Simulation summary

Task: estimate the MS-B86bl result for β-O3Te (-4.5% biaxial strain in the (11-20) plane, other dimensions held).
Answer: calculated lowest direct bandgap 2.031 eV

Task: estimate the LC-ωPBE result for Ca2STe in R-3m.
Answer: calculated lowest direct bandgap 7.879 eV